First-principles data

Formula; Case; Method; Remark; Result
hexagonal lanthana; C_{O} center, total magnetization (μB): 1 for q = +3, 2 for q = +2, metastable minimum for q = +2; DD-r2SCAN; "one charge is never the lowest (negative U); the host also self-traps holes; such barriers missed their lab check, and real ones can be far lower"; Marcus activation energy for hole capture by the defect in charge state +2 2.27 eV
clean GaAs(111)A-(2×2) surface; "reaction CCl4(g) → CCl3* + Cl* (dissociative adsorption; CCl3 goes to the As atom and Cl to the Ga atom) at two bonded surface atoms (bare Ga and bare As), surface cell area 1.66 nm²"; transition-state theory on r2SCAN+rVV10; this method missed its lab check on barriers; "log10 of the reaction rate per free site in s⁻¹ from the gas at 1 Torr and 400 °C 2.4; log10 of the reaction rate per free site in s⁻¹ from the gas at 1 Torr and 550 °C 2.5; log10 of the reaction rate per free site in s⁻¹ from the gas at 1 Torr and 700 °C 2.6; common logarithm of the rate constant in s⁻¹ for the adsorbed reactant to cross the barrier at 400 °C 10.2; common logarithm of the rate constant in s⁻¹ for the adsorbed reactant to cross the barrier at 550 °C 10.7; common logarithm of the rate constant in s⁻¹ for the adsorbed reactant to cross the barrier at 700 °C 11.1"
CH4 adsorbed on chlorinated α-Al2O3(0001), with 5.1 terminal Cl and 5.1 bridging OH per nm²; coverage 0.73 per nm², intact; r2SCAN+rVV10; -; "distortion energy of the surface on adsorption 0.00 eV; adsorbate contribution to the deformation energy 0.00 eV; interaction energy between the deformed adsorbate and the deformed surface -0.08 eV; non-local dispersion part of the adsorption energy -0.06 eV; zero-point vibrational energy difference upon adsorption 0.02 eV; maximum harmonic frequency of the adsorbate 3146 cm⁻¹"
(NH₂ + H)/Si(100)-(2×1) (one pair per dimer, all NH₂ on one side of the row); "surface Si atom (bonded to N and 2 Si, and to O of the adsorbate; 1.6 Å below the adsorbate-free surface's top heavy atom) beside reacted CO2 (inserted into a surface Si-Si bond), adsorbed at a surface density of 0.85 × 10¹⁴ per cm²"; r2SCAN on r2SCAN+rVV10 geometries; other products may be lower; "initial-state Bader charge of Si (no core hole) 1.55 e; Bader charge on core-ionised Si, counting the hole's positive charge 0.77 e"